DFT results

formula  symmetry  system  theory  remark  result
clean tungsten (110) surface  -  reaction HfCl4 → HfCl3* + Cl* at a full inhibitor layer of 1,2-ethanedithiol (bound by ethanedithiol → C2H4* + 2 S* + H2; 2.0 per nm²), less one molecule per cell,, 1.48 nm² of surface per supercell  rev-vdW-DF2//r²SCAN+rVV10  not checked against measurements; the inhibitors move aside, over an unknown barrier  reaction energy (from the separated reactants to the adsorbed products) -1.77 eV
amorphous GaZnO_x (Ga/Zn = 1/1)  -  O atom (neighbours Ga at 1.79 Å (which has 3 O), Zn at 1.89 Å (4 O), Zn at 1.91 Å (5 O); 2.78 Å from the defect) at an O vacancy (charge +1; the missing O was bonded to 2 Ga and 1 Zn; nearest metals Ga at 1.7 Å, Ga at 1.9 Å, Zn at 2.6 Å, Zn at 2.8 Å and Ga at 3.3 Å)  DFT (r2SCAN)  a learned potential made the glass; it may ionize in a larger cell; this form is never the stable one in HSE06  net s spin on the atom (in its PAW sphere) 0.005 electrons; net p spin on the atom (in its PAW sphere) 0.045 electrons
CHCNH2(ads) → CCNH2(ads) + H(ads) on NiSi(111) with mixed Ni/Si termination  -  -  RPBE//rev-vdW-DF2  not checked against measurements  reaction energy (each species adsorbed separately) 0.52 eV
adsorbate-free Rh(111)  -  C atom (in CO; bonded to O, and to 3 Rh of the surface; one of 2 alike) of reacted Mo(CO)6 (split into C4MoO4 (on Rh) and 2 × CO (on Rh)), adsorbate coverage of 1.01 per nm²  r²SCAN ΔSCF on r²SCAN+rVV10 geometries  not checked against measurements; other products may be lower  core-level C 1s binding-energy shift (relative to C bonded to O and Mo in gaseous hexacarbonylmolybdenum, after adding the adsorbate-free surface's work function) -3.04 eV; initial-state part of the C 1s shift (relative to C bonded to O and Mo in gaseous hexacarbonylmolybdenum, after adding the adsorbate-free surface's work function) -0.25 eV; final-state (screening) part of the C 1s shift (relative to C bonded to O and Mo in gaseous hexacarbonylmolybdenum, after adding the adsorbate-free surface's work function) -2.79 eV
otherwise H-covered Ge(110)  -  reaction SiHCl3(g) → SiHCl2* + Cl* (dissociative adsorption) at two bonded surface atoms (bare Ge and bare Ge), 1.36 nm² cell  HSE06-D3(BJ)//r²SCAN+rVV10 with a ωB97M-V cluster correction  not checked against measurements  adsorption energy before reaction (negative if bound) -0.49 eV; reaction energy (from the separated reactants to the product) -1.75 eV
clean GaN(10-10) surface  -  reaction Zn (adatom) + Ga (top layer) → Zn (top layer) + Ga (adatom) (incorporation of an adatom), slab model with a 1.32 nm² lateral cell  RPBE//r²SCAN+rVV10  not checked against measurements  incorporation energy (negative if favourable) -0.15 eV
amorphous Si3N4 with 4.3 NH2 and 4.3 NH per nm²  -  Si atom (bonded to 2 H and I, and to N of the surface) of intact adsorbed SiH2I2, coverage 0.86 per nm²  PBEsol ΔSCF on r²SCAN+rVV10 geometries  not checked against measurements; one small patch, and a learned potential made the glass; the surface is metastable, as it has a lower form; partly dissociated, with a bond stretched by over 18%  core-level Si 2p3/2 binding-energy shift (relative to Si bonded to 2 H and 2 I in gaseous SiH2I2) -2.89 eV
Ru2Lu3Ge3  No. 63  r2SCAN-optimized geometry with lattice parameters a < b < c  DFT (PBEsol)  -  ballistic conductance per area (across the (001) plane) 0.181 ×10¹⁵ S/m²; ballistic conductance per area (across the (100) plane) 0.313 ×10¹⁵ S/m²; ballistic conductance per area (across the (010) plane) 0.206 ×10¹⁵ S/m²; ballistic conductance per area (across the (110) plane) 0.296 ×10¹⁵ S/m²; ballistic conductance per area (across the (101) plane) 0.303 ×10¹⁵ S/m²; ballistic conductance per area (across the (011) plane) 0.198 ×10¹⁵ S/m²
Cl-covered monoclinic HfO2(-111), 9.2 Cl atoms/nm²  -  reaction Hf(DME)* + 4 Cl* → Hf vacancy + HfCl4(DME)(g) (DME = 1,2-dimethoxyethane) at a top Hf atom (originally bonded to 4 O and 3 Cl), periodic surface cell, 1.31 nm² in area  ωB97M-V//r²SCAN+rVV10  not checked against measurements; includes the strain of a crowded layer; may include a rearrangement of the surface  desorption energy of the etch product 1.66 eV
WF6 adsorbed on Si-terminated tetragonal WSi2(112)  -  -  RPBE//rev-vdW-DF2  the same calculation in rev-vdW-DF2 missed its lab check on binding energies  harmonic free energy of adsorption at 10 Pa (200 °C) 0.87 eV; harmonic free energy of adsorption at 10 Pa (300 °C) 1.10 eV; harmonic free energy of adsorption at 10 Pa (400 °C) 1.32 eV
wurtzite BeO  -  Si_{Be} center, charge state +2, free-carrier scattering neglected, defect concentration 1 × 10²⁰ cm⁻³, directionally averaged  HSE06 (partly with r²SCAN force constants) + T-matrix and Boltzmann transport  the same calculation in r2SCAN missed its lab check on dopants that give free carriers; the defect's scattering is probably a little low  lattice thermal conductivity at 300 K (with only the defect's force-constant change) 246 W/(m K)
an adlayer of atomic O on Al-terminated Al3Ta(110)  -  1.4 nm² cell  r²SCAN+rVV10//rev-vdW-DF2  not checked against measurements; the surface itself rearranges; may be far too high, as forms that rebuild the surface were set aside  mean formation energy per adsorbate (21.5 per nm², against O2(g)) -4.36 eV
amorphous GeO2 with one added Mg atom  -  in charge state +2, mean value across supercells  DFT (r2SCAN)  a learned potential made the glass  Bader charge of Mg (at the start of migration) 1.78 e; net spin moment (at the start of migration) 0 μB; distance from Mg to its nearest atom (at the start of migration) 2.01 Å; strain energy of the glass (at the start of migration) 1.75 eV
CH3C(O)CCHC(CCH)CH(C)CH2* dissociation into CH2CH(C)C(CCH)CHC* and CH3CO* on Ru(10-15)  -  -  RPBE//rev-vdW-DF2  -  activation barrier from the adsorbed reactant 0.63 eV
amorphous InZnO_x (In/Zn = 1/2)  -  Zn atom (neighbours O at 1.90, 1.91 and 1.95 Å; H at 1.85 Å; nearest metal In at 3.04 Å; 1.85 Å from the defect) at an O vacancy holding two H (charge +2; as one H on metal and a hydroxyl; the missing O was bonded to 2 In and 2 Zn; nearest metals Zn at 1.9 Å, In at 2.0 Å, In at 2.3 Å, Zn at 3.0 Å and Zn at 3.5 Å)  DFT (r2SCAN)  such values missed their lab check; a learned potential made the glass  quadrupole coupling C_Q of ⁶⁷Zn 30.3 MHz; field-gradient asymmetry η 0.49
gaseous SiCl2(AsH3)  -  name: (arsine)dichlorosilicon  binary-encounter-Bethe (BEB) theory on Hartree-Fock orbitals with an ωB97M-V threshold  not checked against measurements  electron-impact ionization rate coefficient (Maxwellian electrons, kT = 2 eV) 5.7e-16 m³/s; electron-impact ionization rate coefficient (Maxwellian electrons, kT = 3 eV) 4e-15 m³/s; electron-impact ionization rate coefficient (Maxwellian electrons, kT = 5 eV) 2.4e-14 m³/s; electron-impact ionization rate coefficient (Maxwellian electrons, kT = 10 eV) 1.1e-13 m³/s
electron-attachment-induced OH loss from gas-phase AlCl2(OH) giving AlCl2⁻  -  -  PBE0-D3(BJ)//ωB97X-D3(BJ)  not checked against measurements  thermochemical threshold energy at 0 K 2.95 eV
solid C12H32N4Si (SMILES CC(C)N[Si](NC(C)C)(NC(C)C)NC(C)C)  -  molecular crystal, space group C2, 1 formula unit per primitive cell  rev-vdW-DF2  this method missed its lab check on differences between like compounds; melting and decomposition are ignored; this functional's sublimation energies depend on the pseudopotentials  log10 of the vapor pressure in Pa (25 °C) -3.9; log10 of the vapor pressure in Pa (75 °C) -0.7; log10 of the vapor pressure in Pa (125 °C) 1.7; log10 of the vapor pressure in Pa (175 °C) 3.5; sublimation temperature at a vapor pressure of 1 Torr 409 K
Si  -  (Pt_{Si}–N_{Si}) defect complex, charge 0, spin 1/2, about C1 symmetry, nucleus: Si with 4 Si at 2.35 to 2.37 Å, 3.83 Å from the atom with the most spin  hybrid DFT (HSE06)  this charge is never the stable one; the isotropic part lacks core polarization  isotropic ²⁹Si hyperfine coupling a -39.2 MHz; axial ²⁹Si hyperfine coupling b (A∥ = a + 2b) -4.50 MHz
non-crystalline In–Ga–Zn oxide with [In]:[Ga]:[Zn] = 4:2:3  -  O atom (bonded to 2 In and 1 Zn; 3.69 Å from the defect) at interstitial H (charge -1; as a hydroxyl; nearest metals Zn at 2.7 Å, Ga at 2.7 Å, Zn at 2.7 Å, In at 2.8 Å and In at 3.0 Å)  HSE06 on r²SCAN geometries  such values missed their lab check; a learned potential made the glass; metals trap two of the electrons, and in HSE06 such forms are almost never as stable as charge +1; includes a lasting rearrangement of the glass  quadrupole coupling C_Q of ¹⁷O 4.79 MHz
a free-standing (001) film of 6 cation layers cut from monoclinic (P21/c) Hf0.5Zr0.5O2  -  Hf and Zr in alternate planes, with 2 HF taken up on each face per 27 Å² cell  HSE06 on r²SCAN+rVV10 geometries  this method missed its lab check; sensitive to the arrangement of H; the k-mesh can miss a band edge  ionisation energy (from the bulk band edge, face with the higher vacuum level) 8.80 eV; ionisation energy (from the bulk band edge, face with the lower vacuum level) 7.50 eV
reaction CF3CF=CH2(g) → CH2CFCF2(g) + F(g)  -  parent molecule: 2,3,3,3-tetrafluoropropene  PBE0-D3(BJ)//ωB97X-D3(BJ)  not checked against measurements  bond dissociation energy at 0 K 4.76 eV
reaction cyclo[CCCHCHCH]* → CHCHCHCC* on Al-terminated θ-CuAl2(001)  -  -  optB88-vdW//rev-vdW-DF2  not checked against measurements; the surface itself rearranges  reaction energy (each species adsorbed separately) 0.74 eV
GaN  -  Si_{Ga} center, defect charge +1, concentration 1e20 cm⁻³, carrier-phonon scattering not included  r²SCAN + T-matrix and Boltzmann transport  this method missed its lab check on dopants that give free carriers; the defect's scattering is probably a little low  lattice thermal conductivity at 300 K (perpendicular to c) 163 W/(m K); lattice thermal conductivity at 300 K (along c) 158 W/(m K)